Ni substituted for Si at the (131) twin boundary in TiSi$_{2}$ (C54 structure), 1.37 solute atoms nm⁻², cell setting with a shortest and c longest / r2SCAN (remark: not checked against measurements) / segregation energy from the same sort of site in bulk TiSi2 (negative if bound) (most stable site) -1.24 eV